Calculated properties

At the DFT-r2SCAN level, Ag at the Σ27(115)[1-10] STGB in fcc Cu (one solute atom per 1.00 nm²) (remark: only its sign was checked against measurements) shows a Rice-Wang change in work of separation per solute atom, solute at its most stable site on either fracture surface (negative if embrittling) of -0.31 eV and a segregation-induced change in ideal work of fracture per unit area, solute at its most stable site on either fracture surface of -0.05 J/m².

According to DFT-HSE06, Na on Sb's site in rhombohedral Sb2Te3 [R-3m] (remark: a further charge may be stable; this method missed its lab check) has a maximum stable charge state of 0.00 e and a lower end of the stable charge-state range of -2 e.

At the RPBE level, NiAl (CsCl structure) Σ3 (111)[1-10] STGB containing interstitial O (1.76 solute atoms per nm²) (remark: not checked against measurements) shows an energy of segregation from the same kind of site in bulk NiAl to the most stable site (negative if bound) of -1.21 eV.

At the rev-vdW-DF2 level, MoO(NH2)Cl3 adsorbed on Mo/N-terminated β-Mo2N(001) shows a shortest bond from adsorbate Mo to surface Mo of 2.84 Å, a minimum adsorbate–surface Cl–Mo distance of 2.43 Å, a minimum adsorbate–surface N–Mo distance of 2.10 Å, a minimum adsorbate–surface O–Mo distance of 2.00 Å, a length of the longest Mo-Cl bond within the adsorbed species of 2.57 Å and a r(Mo–N) within the adsorbate of 2.12 Å.

At the ωB97M-V//ωB97X-D3(BJ) level, the gas-phase insertion TiCl4 + SiF2 → Ti(SiClF2)Cl3 (remark: this method missed its lab check on transition metals' reaction enthalpies) shows a heat of reaction ΔH at 298 K of -64.7 kJ/mol, a free enthalpy of reaction ΔrG at 100 °C and 1 bar of -8.3 kJ/mol, a free enthalpy of reaction ΔrG at 200 °C and 1 bar of 8.2 kJ/mol, a free enthalpy of reaction ΔrG at 300 °C and 1 bar of 24.8 kJ/mol and a free enthalpy of reaction ΔrG at 400 °C and 1 bar of 41.4 kJ/mol.

According to DFT-r2SCAN, the Oᵢ–Si(Hf) complex in HfZrO₄ [Pc, monoclinic] (polar orthorhombic phase, Hf and Zr in alternate (001) planes, charge 0, C1 symmetry, local vibrational mode: the only one, mainly a stretch of O-O) (remark: its lab check passed, but had no case like this; the structure may be metastable in r2SCAN) has a harmonic wavenumber of 1015 cm⁻¹, a harmonic frequency ω with the defect oxygen atom labeled as ¹⁸O instead of ¹⁶O of 985 cm⁻¹ and a harmonic LVM frequency (¹⁸O instead of ¹⁶O on one atom 1.43 Å away from the defect oxygen) of 990 cm⁻¹.

At the DFT-r2SCAN level, chlorine incorporated in place of oxygen in an amorphous oxide of In, Ga and Zn in the atomic ratio 10:1:1 (charge -1, as a chloride ion, with two electrons trapped near it, with Cl bonded to Zn at 2.41 Å, In at 2.55 Å, In at 2.65 Å, In at 2.89 Å) (remark: a learned potential made the glass; in a larger cell the conduction band may take its electrons) shows a highest defect-mode frequency in the harmonic, fixed-host approximation of 248 cm⁻¹ and a Bader effective charge of that Cl of -0.64 e.

According to PBEsol + Boltzmann transport with a constant relaxation time, LaCu₂Sn₂ [P4/nmm, tetragonal] (r2SCAN structure) (remark: the same calculation in r2SCAN missed its lab check on Hall coefficients for a constant mean free path) has a low-field ordinary Hall constant at 295 K for a field applied along the a direction (positive if hole-like) of 3.06 ×10⁻¹⁰ m³/C, an initial slope dρ_H/dB of the ordinary Hall resistivity at 295 K for B ∥ c (negative if electron-like) of 2.04 ×10⁻¹⁰ m³/C and a directional mean of the ordinary Hall coefficient for ωcτ ≪ 1 at 295 K (RH < 0 for electrons) of 2.72 ×10⁻¹⁰ m³/C.

According to r²SCAN+rVV10, the reaction Ru(CO)3(dmbd·H)* + H2 → RuH(CO)3* + dmbd·H2 on amorphous Ta2O5 with 4.7 OH per nm², carrying the product of O-H* + Ru(dmbd)(CO)3 → O-Ru(CO)3(dmbd·H)* (1.27 nm² cell) (remark: one patch of a glass that a learned potential made; the precursor's own reaction is doubtful; the slab has a lower form) has a dTS(H–C) of the bond formed in the reaction of 1.65 Å, a dTS(Ru–H) of the bond formed in the reaction of 1.72 Å, a transition-state distance of the cleaved H-H bond of 0.99 Å, a Ru–C separation at the saddle point for the bond that breaks of 2.37 Å, a minimum possible magnitude of the transition state's imaginary frequency of 764 cm⁻¹ and a zero-point correction to the activation energy measured from the separated reactants of 0.11 eV.

At the r²SCAN+rVV10 level, the reaction [C2H3O2]* + Ru(dmbd)(CO)3 → [C2H3O2]Ru(dmbd)(CO)2* + CO (Ru(dmbd)(CO)3 = tricarbonyl(2,3-dimethylbutadiene)ruthenium) at a full inhibitor layer of acetic acid (bound by AcOH → C2H3O2* + ½ H2; 5.6 per nm²), less one molecule per cell, on clean (100)-oriented TiN surface (1.78 nm² cell) (remark: not checked against measurements; a spectator ligand has slipped on or left its metal) shows a reaction energy from the separated reactants to the adsorbed products of 1.62 eV.

According to DD-PBE0, fluorine incorporated in place of oxygen in an amorphous oxide of In, Ga and Zn in the atomic ratio 1:1:4 (at an O site originally bonded to Zn at 1.97 Å, Zn at 1.97 Å, In at 2.08 Å, In at 2.48 Å) (remark: a learned potential made the glass; not checked against measurements; one site in one model) has an energy of reaction of ½F₂ with the oxygen vacancy of charge 0 to give a filled site of charge +1 (Fermi level at the bottom of the conduction band, negative if energetically favourable) of -3.74 eV and an energy of reaction of ½F₂ with the oxygen vacancy of charge +2 to give a filled site of charge +1 (Fermi level at the bottom of the conduction band, negative if energetically favourable) of -4.83 eV.

At the r²SCAN+rVV10 level, an unsupported (001) nanosheet comprising 6 cationic layers of orthorhombic Pca21-HfO₂ (polar axis c, 1×2 cell, with 2 × (OH⁻ added on the positive face and H⁺ added on the negative face), doped with 1 N for O and 1 F for O per 52 Å² cell, dopants in the outermost cation layer at the polarization's positive face) (remark: not checked against measurements; includes a lasting rearrangement of the host; sensitive to the arrangement of H; the k-mesh can miss a band edge) shows an ionisation energy EI on the P+ side of 6.66 eV, an IE of the P⁻ face of 5.83 eV, a P+ surface electron affinity of 2.68 eV, a χ (P⁻ surface) of 1.85 eV and a calculated energy band gap (counting any surface states) of 3.98 eV.

According to DFT-HSE06, Rh(Al) in sapphire (Al₂O₃) (remark: a further charge may be stable) has a lower end of the stable charge-state range of -4 e.

At the r²SCAN ΔSCF level, an O atom (neighbours Ga at 1.77 Å (which has 4 O), Ga at 1.85 Å (4 O), Zn at 2.01 Å (4 O); 3.07 Å from the defect) at an O vacancy holding one H (charge +1; as H on metal; the missing O was bonded to 2 Ga and 1 Zn; nearest metals Ga at 1.8 Å, Zn at 1.8 Å, Ga at 2.9 Å, Zn at 3.8 Å and Ga at 3.9 Å) in amorphous InGaZnO₄ (remark: not checked against measurements; a learned potential made the glass; without the cell's charged background, about 0.2 eV higher per unit of positive charge) shows an O 1s XPS binding energy shift vs. the mean over O atoms in the defect-free film of 0.69 eV.

At the r²SCAN-D4//ωB97X-D3(BJ) level, gaseous RuF2(NH2)⁻ (triplet, anion of: amidodifluororuthenium) (remark: the singlet is spin-contaminated, so the true gap is probably about twice this) shows an E(singlet) − E(triplet) of 0.42 eV.

According to r²SCAN+rVV10//rev-vdW-DF2, atomic F coadsorbed with 5.5 preadsorbed H atoms per nm² on Ir(211) (1.09 nm² cell) (remark: the same calculation in rev-vdW-DF2 missed its lab check on clean surfaces) has an adsorption energy ΔE_ads (exothermic negative) of -3.62 eV and an adsorption energy difference from the bare surface (positive if weaker) of 0.57 eV.

At the DD-RSH-CAM level, Sn(Zn) in ZnSe (remark: a charge may not be stable) shows a trap level Et − Ev (2+/+) of 1.61 eV, a trap depth Ec − Et (2+/+) of 1.47 eV, a trap level Et − Ev (+/0) of 1.82 eV and a trap depth Ec − Et (+/0) of 1.27 eV.

According to ωB97M-V//ωB97X-D3(BJ), the loss of I⁻ from SiHClBrI on gas-phase electron attachment to leave neutral SiHClBr (remark: not checked against measurements) has a minimum energy thermochemically required for the reaction at 0 K of 0.15 eV.

According to r²SCAN+rVV10, the reaction Si-H + NH3 → Si-NH2 + H2 of one molecule with one Si-H bond in hydrogenated amorphous silicon nitride (SiN:H) with 20% H (modelled as Si44N62H26) (at one 1.48 Å bond picked as typical, with the attacked Si bonded to H at 1.48, N at 1.71, N at 1.75 and N at 1.75 Å, and the leaving H to 1 Si, at the transition state) (remark: the glass is a bond-switching model; the highest of 2 saddles) has a Bader charge on Si at the site of attack of 3.05 e, an AIM charge on the departing hydrogen atom of -0.44 e, a Bader charge q of the N from the incoming molecule of -1.57 e and a q_Bader(transferred H) of 0.49 e.

According to DD-RSH-CAM, B on O's site in HfSiO4 [I41/amd] (remark: a charge may not be stable) has a trap level Et − Ev (3+/2+) of 4.86 eV, a trap depth Ec − Et (3+/2+) of 4.00 eV, a trap level Et − Ev (2+/+) of 4.99 eV and a trap depth Ec − Et (2+/+) of 3.87 eV.

At the DFT-r2SCAN level, the Hᵢ–N(O) complex in beta-Ga₂O₃ (charge 0, at a 3-fold site of O, Cs symmetry, local vibrational mode: the highest of 3, mainly a stretch of N-H) shows a harmonic frequency shift on replacing the defect's hydrogen with deuterium of -866.7 cm⁻¹, a harmonic H/D frequency ratio with the defect's H replaced by D of 1.371 and a ν_harm(¹⁵N) − ν_harm(¹⁴N) for isotopic substitution of the defect N of -6.6 cm⁻¹.

At the RPBE//rev-vdW-DF2 level, the reaction CCCCC* → CCCC* + C* on Si-terminated Mo3Si(110) (remark: the barrier may be far too high, as the path may not begin at the reactant's lowest pose) shows an activation energy from the adsorbed reactant of 1.39 eV.

According to PBE0-D3(BJ)//ωB97X-D3(BJ), the gas-phase dissociation SiClBrI → SiClBr + I (remark: not checked against measurements) has a bond dissociation energy D_0 of 1.64 eV.

At the HSE06 ΔSCF on r²SCAN geometries level, the Naᵢ–In(Si) complex in Si (charge 0, atom: Si with 3 Si at 2.33 to 2.40 Å, 1 In at 2.61 Å and 1 Na at 2.81 Å, 2.6 Å from the defect) (remark: such values missed their lab check; one k-point can split like atoms by about 0.3 eV; the frozen core may make Si's shifts 10 to 20% too large) shows a ΔEB(Si 2p) relative to the perfect crystal of -0.44 eV.

According to transition-state theory on PBEsol with r²SCAN+rVV10's prefactor, an isolated Cu adatom on Au(111) under 3% biaxial compressive strain (remark: not checked against measurements; only a scale, as the barrier is under 3 kT) has a surface-diffusion hop rate per path, lowest-barrier direction, 100 °C of 1.4e+11 s⁻¹, a surface-diffusion hop rate per path, lowest-barrier direction, 250 °C of 3.1e+11 s⁻¹ and a surface-diffusion hop rate per path, lowest-barrier direction, 400 °C of 5e+11 s⁻¹.

At the LAK on r²SCAN geometries level, an O atom (bonded to 1 In, 1 Ga and 1 Zn at 1.89 to 2.20 Å) in amorphous 2:2:1 indium-gallium-zinc oxide (defect-free, quenched sample 2) (remark: such values missed their lab check; a learned potential made the glass) shows a ¹⁷O QCC (C_Q) of 3.50 MHz.

According to harmonic transition-state theory on RPBE//rev-vdW-DF2, the reaction Ti(CH3NCH2)* → Ti* + CH3NCH2* on Si/Ti-terminated Ti5Si3(0001) (remark: its magnetic state may differ from rev-vdW-DF2's) has a log10 k_fwd (s⁻¹) at 200 °C of 5.3, a log10 k_fwd (s⁻¹) at 300 °C of 6.6 and a log10 k_fwd (s⁻¹) at 400 °C of 7.6.

At the r²SCAN+rVV10 level, a polar Pca2_1 ZrO₂(001) slab between the O faces of two IrO₂(100) electrodes shorted together (8 cation planes thick, rutile IrO2 strained to fit the film, single domain, polarization counted from cubic fluorite, polarity named as it started, planes counted from the interface that the polarization points away from) (remark: not checked against measurements; the film didn't stay uniform, so its phase and any polarization are only the starting ones; an electrode reconstructed; an interface reacted) shows a DOS at the Fermi level in cation layer 7 of 0.0021 per eV per cation and a DOS at the Fermi level in cation layer 8 of 0.036 per eV per cation.

According to DD-RSH-CAM, P(Zr) in orthorhombic PbZrO₃ (remark: this charge state isn't settled) has a closest phosphorus–oxygen distance, charge state +1 of 1.52 Å, an off-center distance of the P dopant, charge state +1 of 0.79 Å, a closest phosphorus–oxygen distance, charge state -1 of 1.56 Å and an off-center distance of the P dopant, charge state -1 of 0.69 Å.

According to r²SCAN+rVV10, iPrOH adsorbed on dried amorphous SiO2, with strained, exposed Si and 1.4 free OH per nm² (coverage 0.69 per nm², intact) (remark: one small patch, and a learned potential made the glass; the surface is metastable, as it has a lower form; at best metastable, as a reacted form is lower in r2SCAN+rVV10) has a substrate deformation energy E_def,sub of 0.85 eV, an adsorbate distortion energy of 0.14 eV, an interaction energy of adsorbate and substrate frozen in their adsorbed geometries of -2.49 eV and a nonlocal dispersion component of E_ads of -0.25 eV.

At the DFT-r2SCAN level, S substituting for Al at the coincidence interface of NiAl(110) with O-terminated α-quartz SiO2(0001) (substituting for Al 0.7 Å from the interface plane, one solute atom per 1.74 nm², matched at 15:8 surface cells, rotated by 30°, SiO2 strained by 2.9% and 0.8%) (remark: not checked against measurements; an idealized interface, with no sites tried inside the SiO2; the partner has distorted; a lower, rearranged form isn't counted; the solute relaxes over 1 Å off that site) shows a segregation energy E_seg (zero: solute substituting in bulk NiAl, negative: bound) of -2.50 eV.

According to r²SCAN + Boltzmann transport with a constant relaxation time, MoP [P-6m2] (r2SCAN structure) (remark: this method missed its lab check on Hall coefficients for a constant mean free path; the mean Hall coefficient's sign depends on the scattering that is assumed) has a low-field ordinary Hall constant at 295 K for a field applied along the a direction (positive if hole-like) of 1.00 ×10⁻¹⁰ m³/C, an initial slope dρ_H/dB of the ordinary Hall resistivity at 295 K for B ∥ c (negative if electron-like) of -3.25 ×10⁻¹⁰ m³/C and a directional mean of the ordinary Hall coefficient for ωcτ ≪ 1 at 295 K (RH < 0 for electrons) of -0.415 ×10⁻¹⁰ m³/C.